Calculated properties

According to r²SCAN, oxygen at a coherent Σ3 (111)[11̄0] twin boundary in face-centered cubic rhodium (interstitial occupancy, solute areal density of 1.33×10¹⁴ cm⁻²) (remark: the solute's site lies off the boundary plane) has a shortest O-Rh distance of 1.91 Å, a Bader charge of the O solute of -0.87 e and an expansion normal to the boundary, relative to the clean one of 0.09 Å.